Simulation summary

Crystal, Symmetry, Case, Functional, Remark, Result
(11-20)-oriented BiNaSSe surface, "R3m, no. 160", 6.1 Å thick film, HSE06@PBE, -, CBM depth below vacuum 3.75 eV
Ga8CoLu2, "P4/mmm, no. 123", -, DFT (PBE), -, density of states within about 0.4 eV of the Fermi energy 0.354 states/eV per atom
AlBNP, P3m1, "(11-20) surface, 7.9 Å film", rev-vdW-DF2, -, CBM depth below vacuum 3.73 eV
ordered Al0.5Ga0.5As, "P4/mmm, no. 123", -, SCAN, doubtful: it includes the strain energy of another functional's geometry, ΔE_f -0.11 eV per atom